Q: What does G0W0@ωB97X-D3(BJ)//ωB97X-D3(BJ) give for gaseous In(OiPr)3 (name: triisopropoxoindium) (remark: not checked against measurements)?
A: The binding energy of occupied level 8 (counted from the highest, with levels of like energy grouped) is 13.2 eV, the binding energy of occupied level 9 (counted from the highest, with levels of like energy grouped) is 13.8 eV, the binding energy of occupied level 10 (counted from the highest, with levels of like energy grouped) is 14.1 eV, the binding energy of occupied level 11 (counted from the highest, with levels of like energy grouped) is 14.7 eV, the binding energy of occupied level 12 (counted from the highest, with levels of like energy grouped) is 15.2 eV and the binding energy of occupied level 13 (counted from the highest, with levels of like energy grouped) is 16.0 eV.

Task: estimate the rev-vdW-DF2 result for the reaction Al(CH3CH(CH2)CH3)2* → Al(CH3CH(CH2)CH3)* + CH3CH(CH2)CH3* on Al/Ru-terminated RuAl(110) (remark: this method missed its lab check).
Answer: activation barrier from the adsorbed reactant 0.16 eV

Q: What does HISS give for oxygen on the nitrogen site near the Al2O3/Al0.25Ga0.75N(0001) interface (3.6 Å from the Al2O3/Ga-face Al0.25Ga0.75N(0001) interface (interface 1), on the Al0.25Ga0.75N side) (remark: one site in one model; shallow levels aren't counted)?
A: The stable charge with the Fermi level at the VBM of Al0.25Ga0.75N is 1 e and the stable charge with the Fermi level at the CBM of Al0.25Ga0.75N is -1 e.

Q: What does HSE06 on r2SCAN geometries give for Cd replacing Ga at a screw-type threading dislocation with a c-type Burgers vector in gallium(III) nitride (GaN) (P6_3mc, no. 186) (Burgers vector b = [0001], ξ ∥ [0001], most stable core structure found, defect spacing of 10.4 Å along the dislocation line) (remark: the same calculation in r2SCAN missed its lab check in Si)?
A: The binding energy to the dislocation (positive if they attract, Fermi level at mid-gap, charge 0 at the core and -1 in the bulk) is 1.36 eV, the binding energy to the dislocation (positive if they attract, charge +1) is 4.16 eV, the binding energy to the dislocation (positive if they attract, charge 0) is 2.56 eV and the binding energy to the dislocation (positive if they attract, charge -1) is 1.30 eV.

Q: What does RPBE on rescaled r2SCAN geometries give for phosphorus trapped by the gold vacancy in purple gold (AuAl2) (Fm-3m, no. 225) (remark: not checked against measurements; the lowest interstitial has a host atom off its site, which may take a high barrier to reach; in the undisturbed crystal it would dissolve less, bind to vacancies more strongly and perhaps move faster)?
A: The log10 of the vacancies per host atom needed to trap half of the P (100 °C) is -43.7, the log10 of the vacancies per host atom needed to trap half of the P (400 °C) is -24.1 and the log10 of the vacancies per host atom needed to trap half of the P (800 °C) is -15.0.

Q: What does binary-encounter-Bethe (BEB) theory on G0W0 levels//ωB97X-D3(BJ) give for gaseous Zn(OH)2 (name: dihydroxozinc) (remark: not checked against measurements)?
A: The total electron-impact ionization cross section at 12 eV is 0.0741 Å², the total electron-impact ionization cross section at 15 eV is 0.728 Å², the total electron-impact ionization cross section at 20 eV is 1.97 Å², the total electron-impact ionization cross section at 30 eV is 3.93 Å², the total electron-impact ionization cross section at 50 eV is 5.97 Å² and the total electron-impact ionization cross section at 70 eV is 6.74 Å².

Task: estimate the hybrid DFT (HSE06) result for an N vacancy near the interface of HfO2 on GaN(0001) (4.1 Å into the GaN from interface 1, the Ga face, (0001), of GaN against HfO2, at a site bonded to 4 Ga) (remark: one site in one model; a metastable level; this method missed its lab check).
Answer: vertical level above valence band of GaN (charge +2 to +1) 1.47 eV, relaxation energy after the vertical transition (charge +2 to +1) 0.98 eV, vertical level above valence band of GaN (charge +1 to +2) -0.29 eV, relaxation energy after the vertical transition (charge +1 to +2) 0.78 eV and mass-weighted displacement ΔQ between the charge states (+2/+1) 3.8 amu^½ Å

Task: estimate the r2SCAN+rVV10 result for a single Sb adatom at a square-microfacet (A-type) step on the Ru(0001) surface (remark: the slab's magnetism may be an artefact).
Answer: energy at the step's foot relative to the terrace -1.075 eV

Q: What does HISS + transition-state theory with r2SCAN prefactors give for interstitial H in amorphous In-Ga oxide (In:Ga = 1:2) (mean over sites) (remark: a learned potential made the glass; not checked against measurements; in r2SCAN it would probably ionise first at some sites; a larger cell would probably lower r2SCAN's barrier at some sites)?
A: The log10 of the lowest-barrier hop's rate per second (charge -1, from H on metal to a hydroxyl, at 250 °C) is 0.2.

Task: estimate the rev-vdW-DF2 result for the band of the bend of OH bonded to Ga (one mode per cell) at the reacting site before the step O-H* + SiH3(NiPr2) → O-SiH3* + HNiPr2 on amorphous InGaZnO4 with a surface OH density of 6.9 nm⁻² (simulation cell of 1.2 nm²) (remark: not checked against measurements; one small patch, and a learned potential made the glass).
Answer: infrared intensity (per cell, field normal to the surface) 13 km/mol

Task: estimate the ωB97X-D3(BJ) result for gaseous W(CO)4(py)⁺ (doublet, cation of: tetracarbonyl(pyridine)tungsten).
Answer: shortest W-C distance (center to ligand) 2.004 Å, longest W-C distance (center to ligand) 2.066 Å, W-N distance 2.212 Å, smallest C-W-C angle 87 degrees, largest C-W-C angle 179 degrees and smallest C-W-N angle 91 degrees

Task: estimate the DFT-PBEsol result for random substitution of tantalum by iodine in tantalum metal (Ta) (Im-3m, no. 229) (N_defects/N_sites = 6.0/100).
Answer: shortest distance from I to the nearest I 3.25 Å, shortest distance from I to the nearest Ta 2.72 Å and shortest distance from Ta to the nearest Ta 2.69 Å

Task: estimate the HISS result for the (C_Si + C_Si) complex in beta-trisilicon tetranitride (P6_3/m, no. 176) (total magnetic moment 1 μB for q = -1 and 0 μB for q = -2, metastable configuration at q = -2) (remark: one charge is never the lowest (negative U); this method missed its lab check).
Answer: transition level above valence band (-1/-2) 5.26 eV and transition level below conduction band (-1/-2) 1.36 eV

Task: estimate the LAK on r2SCAN geometries result for an O atom (bonded to 1 Ga and 2 Zn; 2.95 Å from the defect) at an O vacancy holding two H (charge 0; as two H on metals; the missing O was bonded to 2 Ga and 1 Zn; nearest metals Ga at 1.7 Å, Ga at 2.9 Å, Ga at 3.1 Å, Zn at 3.6 Å and Ga at 3.7 Å) in a-GaZnO (Ga:Zn = 1:1) (remark: such values missed their lab check; a learned potential made the glass; includes a lasting rearrangement of the glass).
Answer: quadrupole coupling C_Q of ¹⁷O 4.85 MHz

Task: estimate the r2SCAN on r2SCAN+rVV10 geometries result for an O atom (in C9H17N2O3Zr; bonded to H and O; accepting an H bond from O, donating an H bond to O) of the adsorbed product of the step O-Zr(C5H5)(NMe2)2* + O3 → O-Zr(C5H5)(NMe2)(NMeCH2-OOOH)* (earlier: ZrCp(NMe2)3 binds at O-H and loses NMe2 as HNMe2) on hydroxylated monoclinic ZrO2(-111), with 4.5 bridging OH per nm² (coverage 0.75 per nm²) (remark: the product may have lower forms; less sure, as electrons probably drifted into a level that the hole pulls down).
Answer: Bader charge of O (with the core hole, counting its charge) -0.39 e and adsorbate's gain of Bader electrons with the core hole (which overstates the charge transfer) 0.22

Q: What does rev-vdW-DF2 give for the band of the bend of CH bonded to two C and Ru (the 5th highest in wavenumber of 6 such; 2 modes per cell) at the reacting site after the step RuCp2 → Ru(C5H5)* + C5H5* on Mo(110) (clean) (simulation cell of 1.1 nm²) (remark: not checked against measurements; the product may have lower forms)?
A: The infrared intensity (per cell, field normal to the surface) is 0.0 km/mol.